Simulation summary

At the PBE level, the (111) surface of SrH2 (space group Fm-3m) (6.8 Å film) shows a distance between the film's outermost nuclei of 4.984 Å and a shortest distance between two atoms of 2.468 Å.
At the PBEsol level, the (110) surface of fluorite-type LuH2 (space group Fm-3m) (5.3 Å film) shows a distance between the film's outermost nuclei of 3.734 Å and a shortest distance between two atoms of 2.047 Å.
According to PBEsol, a γ-AlH3(010) slab (11.0-Å-thick slab) has a distance between the film's outermost nuclei of 10.53 Å and a shortest distance between two atoms of 1.608 Å.
According to PBEsol, the (11-20) surface of YSeH (space group P-6m2) (7.6 Å film) has a distance between the film's outermost nuclei of 6.040 Å and a shortest distance between two atoms of 2.051 Å.
According to PBE, a cubic KBH4(110) slab (space group F-43m, #216) (9.5-Å-thick slab) has a distance between the film's outermost nuclei of 8.966 Å and a shortest distance between two atoms of 1.227 Å.
At the PBE level, an orthorhombic H1 In1 O2(110) slab (space group Pmn2_1, #31) (13.6-Å-thick slab) shows a distance between the film's outermost nuclei of 12.06 Å and a shortest distance between two atoms of 1.002 Å.
At the PBEsol level, the (010) surface of cotunnite-type CaH2 (space group Pnma) (7.1 Å film) shows a distance between the film's outermost nuclei of 5.931 Å and a shortest distance between two atoms of 2.116 Å.
At the PBEsol level, an orthorhombic Ga1 H3 Zr1(001) slab (space group Cmcm, #63) (8.2-Å-thick slab) shows a distance between the film's outermost nuclei of 7.506 Å and a shortest distance between two atoms of 1.780 Å.